sapphire (aluminium oxide), molybdenum at the aluminum position, charge +1, spin 1, about C1 symmetry, nucleus: Al with 6 O at 1.85 to 1.98 Å, 3.55 Å from the atom with the most spin, mean of 2 alike | PBEsol on HSE06 geometries | ²⁷Al nuclear quadrupole coupling constant (NQCC) 1.43 MHz | ∫(ρ↑ − ρ↓) dV over the atom's Voronoi cell 0.004 electrons
aluminum nitride (AlN), pair made of zirconium at the aluminum position and beryllium at the aluminum position, charge +1, spin 1/2, about C1 symmetry, nucleus: Al with 4 N at 1.87 to 1.90 Å, 1.89 Å from the atom with the most spin, the lower in isotropic coupling's size of 2 such | DD-PBE0 on HSE06 geometries | ²⁷Al nuclear quadrupole coupling constant (NQCC) 5.13 MHz | ∫(ρ↑ − ρ↓) dV over the atom's Voronoi cell -0.002 electrons